| formula | symmetry | theory | unit-cell parameter a [angstrom] | length of lattice vector b [angstrom] | cell length c [angstrom] | ρ [g cm⁻³] | mean nearest-neighbour distance [angstrom] | mean separation ⟨d⟩ between tin and its 4 closest neighbors [angstrom] | measured |
|---|---|---|---|---|---|---|---|---|---|
| monoclinic Cu2ZnSnSe4 (copper zinc tin selenide) | C2, #5 | GGA-PBEsol | 8.017 | 11.31 | 5.669 | 5.727 | 2.421 | 2.591 | Cu2ZnSnSe4 (tetragonal): density 5.69 g/cm³ (calculated from X-ray cell) |